Calculated properties

With GGA-PBEsol, we obtain for a freestanding sheet of PtSe2 (platinum diselenide) (using the PtS2 cell parameters) an average nearest-neighbor distance ⟨d_NN⟩ of 2.474 Å, a z_max − z_min of the atomic positions of 2.798 Å and a mean Se-site bond distance (CN = 3) of 2.474 Å.

Calculations on SrC2N2S2 (space group #15) with GGA-PBEsol (remark: doubtful) yield an effective mass of electrons of 1.58 m_e.

With PET-OMAD-S (machine-learned potential), we obtain for SrGeTeS6 (space group #163) an average volume per atom of 24 A^3/atom.

Calculations on a freestanding sheet of W2VS4Se2 with RPBE (remark: doubtful) yield an electron work function of 5.2 eV.